Simulation summary

With HSE06-D3(BJ)//r²SCAN+rVV10, we obtain for the reaction Al(CH3)3(g) → Al(CH3)2* + CH3* (dissociative adsorption; Al(CH3)2 goes to the N atom and CH3 to the In atom) at two top atoms that face each other across a trough (bare In and bare N) on bare InN(101̄0) surface (1.61 nm² cell) (remark: not checked against measurements) a ΔE_ads before reaction (negative if bound) of -2.66 eV and an overall reaction energy, from the separated reactants to the product of -2.68 eV.

Calculations on Ir on Al's site in wurtzite AlN in P63mc (charge -1, 3 unpaired electrons, no free-carrier scattering, 1e20 defects/cm³, 300 K, relaxation-time approximation) with PBEsol (partly with r²SCAN force constants) + T-matrix and Boltzmann transport (remark: the same calculation in r2SCAN missed its lab check on dopants that give free carriers; the defect's scattering is probably a little low; leaves out scattering by the defect's spin or reorientation) yield a 50% accumulation frequency of the lattice thermal conductivity of 6.3 THz and a phonon mean-free-path threshold below which 50% of heat conduction occurs of 63 nm.

Calculations on a Cl atom (bonded to Mo) of intact adsorbed MoO2Cl2 on OH-terminated m-HfO₂(001) (7.6 bridging OH nm⁻²) (coverage 0.95 per nm²) with r²SCAN ΔSCF on r²SCAN+rVV10 geometries (remark: its lab check passed, but had no case like this) yield a Cl 2p3/2 core ionization energy (relative to the vacuum level of the surface with no adsorbate, calibrated using one experimental peak) of 204.28 eV.

With r²SCAN+rVV10, we obtain for P21/c monoclinic ZrO₂ in which Se occupies 6.25% of the anion sites (stress-free, Zr32O60Se4 cell) an average bond length of O of 2.155 Å.

Calculations on the Y–Ca complex (Y_{Al}–Ca_{Al}) in sapphire (aluminium oxide) (in its lowest form at each charge) with DD-r²SCAN (remark: the supercell may bias an open shell's anisotropy; not checked against measurements) yield a biaxial strain coefficient of the formation energy, (001) plane, tensile strain positive, charge state q = 0 of -855 meV/%, a strain derivative of the defect formation energy for uniaxial stress along [100] (tensile strain positive), charge state 0, minimum over defect orientations of -336 meV/% and a strain sensitivity of the defect formation energy under [100] uniaxial tensile stress, signed maximum over orientations (q = 0) of -278 meV/%.

With RPBE//rev-vdW-DF2, we obtain for Rh(acac)(CO)₂* → Rh(CO)₂* + acac* (acac = acetylacetonate) on Rh(111) with a preadsorbed CO layer of 7.6 per nm² (1.57 nm² cell, acac: acetylacetonate) (remark: the barrier may be far too high, as the path may not begin at the reactant's lowest pose; the barrier may be far too high, as the top wasn't joined to the reactant; no saddle, as the path falls straight to the products) an energy of the highest point on the proposed path relative to the gas-phase reactant of 2.88 eV.

Calculations on the reaction NiCp2* + H* → Ni(Cp)* + CpH* on Al-terminated Ni2Al3(10-11) with rev-vdW-DF2 (remark: this method missed its lab check; the path may rise further; only an estimate, as no saddle converged) yield a transition-state energy relative to the separately adsorbed reactants of 1.90 eV.

With ωB97M-V/SMD//B3LYP-D4, we obtain for the aqueous cleavage of the Ti-N bond of Ti(OOH)(OH)2-NHTi(OH)3 (a cluster model of titanium nitride in peroxide) by OH⁻ (3 further explicit waters, etchant at 1 mol/L, hydrolysis) (remark: this method missed its lab check; includes the metal's uptake of water; the metal may hold too few waters; forms with a further bridge, which can be much lower, were left out) an electronic energy of the pre-reaction complex with respect to the separated reactants of -153.7 kJ/mol.

With hybrid DFT (HSE06), we obtain for the vacancy–Si complex (v_{Ga}–Si_{Ga}) in ZB gallium(III) arsenide (charge 0, spin 1, about C1 symmetry, nucleus: As with 3 Ga at 2.43 to 2.46 Å, 3.66 Å from the atom with the most spin) (remark: the ground state is unsure; rough, as it's sensitive to the k-mesh; the isotropic part lacks core polarization; in a test radical the isotropic part was over 25% off the all-electron value) an A_iso(⁷⁵As) of 149 MHz and an axial component T of the As-75 hyperfine tensor (A∥ = a_iso + 2T) of 14.1 MHz.

With r²SCAN+rVV10//rev-vdW-DF2, we obtain for the surface reaction CoCl₂(ads) → CoCl(ads) + Cl(ads) on CoAl(110) (Al/Co termination, Al precoverage 14.3 nm⁻²) (0.91 nm² cell) (remark: this method puts whole depositions too far uphill; an adsorbed state may be short-lived; it may split as it lands; the surface itself rearranges; the slab's lower magnetic state isn't used; may be off by tenths of an eV, from the treatment of spin) a reaction energy for separately adsorbed reactants and products of 0.15 eV.

Calculations on a Zn atom (with a share of the trapped electrons; neighbours O at 1.97, 1.98 and 2.12 Å; nearest metal Zn at 2.49 Å; 1.86 Å from the defect) at an O vacancy (charge 0; the missing O was bonded to 1 Ga and 3 Zn; nearest metals Zn at 1.4 Å, Zn at 1.8 Å, Zn at 1.9 Å, Ga at 3.0 Å and Zn at 3.4 Å) in amorphous ternary oxide containing gallium and zinc in a mole ratio of 1 to 5 with DFT (r2SCAN) (remark: not checked against measurements; a learned potential made the glass; includes a lasting rearrangement of the glass; with the core hole its sign may differ) yield a Zn 1s BE shift (initial state only) vs. mean Zn BE of the defect-free film of 0.42 eV and an initial-state Zn 1s core-level binding energy shift relative to the same atom in the defect-free structure of 0.78 eV.

With DFT (r2SCAN), we obtain for an unsupported (100) film with a thickness of 0.74 nm, made of dinickel silicide in No. 62 (18 atomic layers, both faces Ni-terminated and cut 0.63 Å above the next Ni layer) (remark: this method missed its lab check on elements' work functions) a WF of 4.72 eV.